First-principles data

[LAK on r2SCAN geometries] Ga-site-doped GaSb (F-43m) with 5.5×10²⁰ Tl atoms per cm³ (3.12% of that sublattice), regular array of uncharged dopant atoms, r2SCAN+rVV10-optimized cell of the undoped host, spin-orbit effects omitted (remark: not checked against measurements): M_rms·V_cell for dopant scattering of electrons (q = 0.89 Å⁻¹, states 0.14 eV from E_c) = 13 eV Å³
[RPBE] hcp Ru(0001) / 4 atomic planes of hcp Ti(0001) / CsCl-type RuAl(110) junction, written from the bottom layer up, lattice-matched with 12:10:6 surface cells, strains up to 3.7%, close-packed rows misoriented by 27° at the lower interface and 21° at the upper (remark: the same calculation in r2SCAN missed its lab check; an idealized interface; a lower electronic state may exist): work of adhesion (between the lower Ru and the Ti) = 4.42 J/m², adhesion work at the Ti/top RuAl interface = 3.93 J/m²
[G0W0@r2SCAN + r2SCAN relaxation energies] PbZrO3 [Pbam], Co on Pb's site, on the 4g site with 4 O neighbours at a mean 2.50 Å (remark: less sure for a partly filled d or f shell; a charge may not be stable; the host's gap is unsure; not converged with the cell's size; not checked against measurements): (2-/3-) triple acceptor level above the valence band = 3.50 eV
[transition-state theory with Eckart tunneling on PW6B95-D3(BJ)//ωB97X-D3(BJ)] abstraction IrH(PF3)4(g) + H(g) → Ir(PF3)4(g) + H2(g) (remark: not checked against measurements; strong spin-orbit coupling is left out): log₁₀ of the rate coefficient in cm³ molecule⁻¹ s⁻¹ at 100 °C in the high-pressure limit = -11.0, log₁₀ of the rate coefficient in cm³ molecule⁻¹ s⁻¹ at 200 °C in the high-pressure limit = -10.9, log₁₀ of the rate coefficient in cm³ molecule⁻¹ s⁻¹ at 300 °C in the high-pressure limit = -10.8, log₁₀ of the rate coefficient in cm³ molecule⁻¹ s⁻¹ at 400 °C in the high-pressure limit = -10.7
[HSE06 ΔSCF on r2SCAN+rVV10 geometries] α-cristobalite SiO2(101) surface with 4.9 single silanol groups per nm², C atom (in C8H8O2Ru; bonded to H, 2 C and Ru; one of 4 alike) of the adsorbed product of the step Ru(chd)(CO)3 → Ru(chd)(CO)2* + CO (chd = 1,3-cyclohexadiene), adsorbed at an areal density of 0.61/nm² (remark: not checked against measurements; the product may have lower forms): core-level C 1s binding-energy shift (relative to C bonded to H, 2 C and Ru in gaseous Ru(chd)(CO)3, C-C 1.43 to 1.51 Å, C-Ru 2.22 Å) = -0.35 eV
[LAK on r2SCAN geometries] amorphous mixed oxide of indium, gallium and zinc in the atomic proportions 1:2:1, metal with the most spin at an O vacancy holding one H (charge 0; with one electron trapped on metals) (remark: not checked against measurements; a learned potential made the glass; the isotropic part lacks core polarization; such forms are almost never the stable ones; some sites may ionize in a larger cell; some sites have a separate and much higher structure than the next lower charge's): A_iso(⁶⁹Ga), averaged over 11 sites where that is Ga = 2386 MHz, isotropic ⁶⁹Ga hyperfine coupling, lowest of 11 sites where that is Ga = 1129 MHz, highest isotropic ⁶⁹Ga hyperfine coupling constant among 11 sites where that is Ga = 4148 MHz, 1σ dispersion of A_iso(⁶⁹Ga) among 11 sites where that is Ga = 1055 MHz, isotropic ⁶⁹Ga hyperfine coupling (mean over the 7 sites where it's bonded to 3 O) = 2156 MHz, isotropic ⁶⁹Ga hyperfine coupling (mean over the 3 sites where it's bonded to 3 O and 1 H) = 2595 MHz
[r2SCAN+rVV10] amorphous Si2N2O with NH2, OH and NH surface densities of 1.7, 3.4 and 3.4 nm⁻², respectively, etch step (*NH)2(*O)SiF + HF(g) + NH3(g) → (*NH)2SiF2 + *OH + NH3(g) (HF breaking the Si-O back bond, with NH3 as the proton's relay), reactant geometry at the Si center: r(Si-F) = 1.59 Å, r(Si-O) = 1.64 Å, r(Si-N) = 1.69, 1.71 Å, the 1.64 Å bond dissociates, in-plane cell area 1.18 nm² (remark: its edge-sharing tetrahedra may be unusually reactive; one patch of a glass that a learned potential made; one site of one small amorphous model; the surface is metastable, as it has a lower form): vacuum-aligned highest occupied level of the product slab, free of gaseous products = -5.82 eV, slab LUMO energy vs. vacuum after reaction, with any gas-phase product removed = -1.39 eV, shift in the out-of-plane dipole per cell relative to the pre-step surface (positive toward vacuum, after reaction and loss of any volatile product) = -0.18 e Å
[r2SCAN with a full core hole] amorphous In-Ga-Zn oxide (In:Ga:Zn = 2:1:3), O atom (neighbours Zn at 1.91 Å (which has 4 O), Zn at 1.93 Å (4 O), Zn at 1.96 Å (4 O); 3.11 Å from the defect) at an O vacancy (charge +2; the missing O was bonded to 2 In and 2 Zn; nearest metals Zn at 1.8 Å, In at 2.6 Å, Zn at 2.6 Å, In at 2.7 Å and In at 3.4 Å) (remark: such values missed their lab check; a learned potential made the glass; includes a lasting rearrangement of the glass): O K-edge NEXAFS onset shift referenced to the same atom without the defect = -0.49 eV, centre-of-gravity shift of the O K-edge absorption spectrum with respect to the same atom in the defect-free cell = -0.09 eV
[PBEsol ΔSCF on r2SCAN+rVV10 geometries] a-InGaZnO4 with OH coverage of 6.9 nm⁻², C atom (in C4H12N2Zr; bonded to 3 H and N; one of 4 alike) of the adsorbed product of the step O-H* + O-Zr(NMe2)3* → (O)2Zr(NMe2)2* + HNMe2 (earlier: Zr(NMe2)4 binds at O-H and loses NMe2 as HNMe2), adsorbed at an areal density of 0.86/nm² (remark: not checked against measurements; one small patch, and a learned potential made the glass; the surface is metastable, as it has a lower form; the product may have lower forms): C 1s CLS relative to gas-phase Zr(NMe2)4 reference (C bonded to 3 H and N, mean over 8 atoms) = -0.85 eV
[TASK] an O vacancy with added H near the interface of amorphous SiO2 on β-Ga2O3(-201), 1.0 Å into the β-Ga2O3 from interface 1 (remark: one site in one model; a metastable level in HSE06; the passivant doesn't stay bonded at the defect; its depth differs with its charge; the same calculation in HSE06 missed its lab check): E(+1/0) − E_V(β-Ga2O3) = 4.14 eV
[r2SCAN] amorphous InGaO_x (In/Ga = 1/5), O atom (bonded to 1 In and 2 Ga; 2.41 Å from the defect) at interstitial H (charge -1; as H on metal; nearest metals Ga at 1.5 Å, Ga at 2.2 Å, Ga at 2.6 Å, Ga at 3.2 Å and Ga at 3.3 Å) (remark: not checked against measurements; a learned potential made the glass; usually not the lowest form at this charge; without the cell's charged background, about 0.2 eV higher per unit of positive charge; with the core hole its sign may differ): O 1s BE shift (initial state only) vs. mean O BE of the defect-free film = -0.92 eV, initial-state oxygen 1s core-electron binding energy minus that of the same atom without the defect = -0.18 eV
[B2GP-PLYP-D3(BJ)//ωB97X-D3(BJ)] gas-phase dissociative ionization e⁻ + Co(vtms)(CO)(NO) → Co(vtms)(NO) + CO⁺ + 2 e⁻, vtms: vinyltrimethylsilane (remark: not checked against measurements): thermodynamic threshold energy at 0 K = 15.74 eV
[r2SCAN] interstitial hydrogen close to the interface between Al2SiO5 and GaN(0001), interface 2: amorphous Al2SiO5 on the (000-1) N-terminated face of GaN, site 3.3 Å into the Al2SiO5, bonded to 1 O at q = +1, to 2 Al at q = -1 (remark: one site in one model; includes a wider rearrangement of the stack; not converged with the cell's size; the same calculation in HSE06 missed its lab check): U_eff (q = 0) = -3.90 eV
[r2SCAN] θ-Al2O3, H_i-N_O, charge 0, at a 3-fold site of O, Cs symmetry, local vibrational mode: the highest of 2, mainly a stretch of N-H: harmonic frequency shift on replacing the defect's hydrogen with deuterium = -963.1 cm⁻¹, harmonic frequency ratio r = ω(H)/ω(D) for deuterium substitution of the defect's hydrogen = 1.372, Δω_harm (¹⁴N → ¹⁵N at the defect N) = -7.1 cm⁻¹
[optB86b-vdW on r2SCAN geometries] trigonal Ni2Al3 [P-3m1, no. 164], manganese diffusion by exchange with a vacancy, substitutional on the Al site, paired with an Al vacancy, chemical potentials limited by the elemental phases or spontaneous vacancy formation, competing compounds neglected (remark: the same calculation in r2SCAN missed its lab check; an upper bound; diffusion in real samples may be far faster): Q with thermal equilibrium vacancies (Ni-rich limit) = 2.59 eV, Q with thermal equilibrium vacancies (Al-rich limit) = 3.62 eV
[RPBE + transition-state theory with a kT/h prefactor] vacant O site near the boundary between non-crystalline HfO2 and non-crystalline SiO2 (model 2), 1.8 Å into the amorphous HfO2 from interface 1, total charge 0, reaction: among the atoms of the O vacancy + H2, a step that breaks Hf-O, Hf-O, Hf-H, Hf-H, Hf-O and Hf-O and forms Hf-H, Hf-H, Hf-O and Hf-H (remark: one path at one site in one model; a more direct path may be much lower; not checked against measurements): log10 of the ZPE-corrected forward rate constant in s⁻¹ at 125 °C = 8.1, log10 of the ZPE-corrected forward rate constant in s⁻¹ at 400 °C = 10.3, base-10 logarithm of the reverse rate constant (s⁻¹) including zero-point energy at 125 °C = 0.4, base-10 logarithm of the reverse rate constant (s⁻¹) including zero-point energy at 400 °C = 5.8
[HSE06] CuAu-I ordered In0.5Ga0.5As, Zn_Ga-Si_In, ordered alloy, lowest-energy configuration for each charge state (remark: not checked against measurements): relaxation volume of the defect with charge 0 = -15.7 Å^3, dE_f/dε for biaxial strain in the (001) plane, tension positive, q = 0 = 44 meV/%, slope of the formation energy with tensile strain under uniaxial stress along [100] of the tetragonal cell, charge 0 = 22 meV/%
[ωB97M-V/SMD//B3LYP-D4] TS of water-induced Ti–O bond cleavage in TiF3–OTi(OH)3, a TiO2 cluster model, in aqueous solution, 3 further explicit waters, in pure water, hydrolysis; at this point: Ti-O breaks: Wiberg bond index of the Ti–O bond to the leaving group = 0.06, intrinsic atomic orbital (IAO) charge on the Ti center = 1.61 e, IAO charge on the leaving O = -0.77 e
[HSE06+rVV10 on r2SCAN+rVV10 geometries] one Y atom on free-standing monolayer 1T-TiS2 with one S vacancy in the upper face (remark: the same calculation in r2SCAN+rVV10 missed its lab check): E_b at the lowest-energy site, relative to the free atom (positive = bound) = 6.09 eV, penetration transition-state energy vs. free atom = -4.24 eV, energy change from an adatom on the pristine sheet to the most stable site = 0.09 eV, E_TS for penetration vs. adatom on the pristine sheet = 1.94 eV
[harmonic transition-state theory on RPBE//rev-vdW-DF2] dissociation of adsorbed O2 into 2 O adatoms on Ir(111) at an acetylacetonate coverage of 3.1 nm⁻², 1.61 nm² cell, acac: acetylacetonate (remark: the layer has a lower arrangement that the search missed; counts from the reactant's rearranged layer; the search may have missed a lower arrangement of the layer; any barrier to entering the layer is left out): log10(reaction probability per collision from the gas) at 300 °C, site blocking by the layer ignored = -2.5
[r2SCAN on HSE06 geometries] baddeleyite-type HfO2, Pd_Hf, q = -3, S = 1/2, approximately C1 symmetry: spin population summed over all Hf atoms = 0.03 electrons, spin population summed over all O atoms = 0.23 electrons, spin population summed over all Pd atoms = 0.74 electrons
[r2SCAN] HfZrO4 [Pc], Al on Hf's site next to Ta on Hf's site, an ordered alloy, in its lowest form at each charge (remark: not checked against measurements): (+/0) donor level above the valence band = 0.26 eV, pressure coefficient of ε(+1/0) − E_V = 0 meV/GPa, pressure derivative of the (+1/0) level depth below the conduction-band minimum = 13 meV/GPa
[ωB97M-V/SMD//B3LYP-D4 with no outer waters] aqueous [Ni(NH3)3(H2O)3]³⁺, octahedral, doublet: net atomic charge of nickel from intrinsic atomic orbitals = 1.50 e, average net charge per ammonia ligand from IAO population analysis = 0.36 e, average intrinsic atomic orbital (IAO) charge per coordinated water molecule = 0.14 e, highest IAO charge on any H atom = 0.453 e, net spin population (α − β) on Ni = 0.94
[r2SCAN] Si, Mn_i-Au_Si, M_tot = 3 μ_B at q = +1, M_tot = 4 μ_B at q = 0 (remark: may be a broken-symmetry spin state; this method missed its lab check): (+/0) donor level above the valence band = 0.31 eV, (+/0) donor level below the conduction band = 0.46 eV